Simulation summary

## spinel MgSc2Se4 in Fd-3m
r²SCAN results
Mg–Se nearest-neighbor distance: 2.57 Å
Sc–Se nearest-neighbor distance: 2.71 Å

## B3 Ca4 O10 Sm1 in Cm
r²SCAN results
B–O nearest-neighbor distance: 1.37 Å
Sm–O nearest-neighbor distance: 2.26 Å
Ca–O nearest-neighbor distance: 2.31 Å